Simulation summary

CF4/hydroxylated m-ZrO2(-111), bridging OH density 4.5 nm⁻², intact molecule, surface coverage 0.75 nm^-2 by r2SCAN+rVV10 => shortest adsorbate–surface F–Zr distance 2.68 Å, largest adsorption-induced change in C-F bond length 0.020 Å